monoclinic yttrium copper tungsten oxide (YCuW2O8) (space group P2/c, No. 13) / r2SCAN0 / calculated lowest direct bandgap 3.45 eV / bandgap calculated with spin–orbit coupling (SOC) 3.25 eV / crystal density 7.38 g/cc / energy relative to competing phases 20 meV/atom
monoclinic ordered In0.25Al0.75Te (space group Cm, No. 8) / HSEsol / calculated lowest direct bandgap 2.06 eV / bandgap calculated with spin–orbit coupling (SOC) 1.42 eV / crystal density 4.41 g/cc / energy relative to competing phases 62 meV/atom